Simulation summary

zinc-blende ZnS (F-43m), interstitial Cu by r2SCAN → nearest-neighbor Cu-S distance (charge state -1) 2.18 angstrom